{"formula": "La2Fe2O3S2", "sg": "I4/mmm", "xc": "r2SCAN", "mean on site force constant (La) [N/m]": 186, "mean on site force constant (Fe) [N/m]": 100, "mean on site force constant (O) [N/m]": 143, "mean on site force constant (S) [N/m]": 87}
{"formula": "scheelite-type RbReO4", "xc": "r2SCAN", "mean on site force constant (Rb) [N/m]": 37, "mean on site force constant (Re) [N/m]": 1269, "mean on site force constant (O) [N/m]": 305}
{"formula": "Ba4Te3Se", "sg": "Cmmm", "xc": "r2SCAN+rVV10", "mean on site force constant (Ba) [N/m]": 61, "mean on site force constant (Te) [N/m]": 59, "mean on site force constant (Se) [N/m]": 45}
{"formula": "FePt2O6", "sg": "P-31m", "xc": "r2SCAN", "mean on site force constant (Fe) [N/m]": 107, "mean on site force constant (Pt) [N/m]": 663, "mean on site force constant (O) [N/m]": 227}
{"formula": "Mg5In2", "sg": "Ibam", "xc": "r2SCAN", "mean on site force constant (Mg) [N/m]": 49, "mean on site force constant (In) [N/m]": 70}
{"formula": "Ba2Mg2As2O", "sg": "C2/m", "xc": "r2SCAN", "mean on site force constant (Ba) [N/m]": 62, "mean on site force constant (Mg) [N/m]": 123, "mean on site force constant (As) [N/m]": 97, "mean on site force constant (O) [N/m]": 113}
{"formula": "K3O(NO2)", "sg": "I4cm", "xc": "r2SCAN", "mean on site force constant (K) [N/m]": 38, "mean on site force constant (N) [N/m]": 527, "mean on site force constant (O) [N/m]": 220}
{"formula": "La4Ge3", "sg": "I-43d", "xc": "r2SCAN", "mean on site force constant (La) [N/m]": 77, "mean on site force constant (Ge) [N/m]": 73}
{"formula": "NbS2Br2", "sg": "P-1", "xc": "r2SCAN+rVV10", "mean on site force constant (Nb) [N/m]": 344, "mean on site force constant (S) [N/m]": 209, "mean on site force constant (Br) [N/m]": 84}
{"formula": "Ho2O2S", "sg": "P-3m1", "xc": "r2SCAN", "mean on site force constant (Ho) [N/m]": 228, "mean on site force constant (O) [N/m]": 182, "mean on site force constant (S) [N/m]": 123}
{"formula": "InCr(BO3)2", "sg": "R-3", "xc": "r2SCAN+U", "mean on site force constant (In) [N/m]": 253, "mean on site force constant (Cr) [N/m]": 371, "mean on site force constant (B) [N/m]": 619, "mean on site force constant (O) [N/m]": 353}
{"formula": "AuBr", "sg": "P42/ncm", "xc": "r2SCAN+rVV10", "mean on site force constant (Au) [N/m]": 109, "mean on site force constant (Br) [N/m]": 92}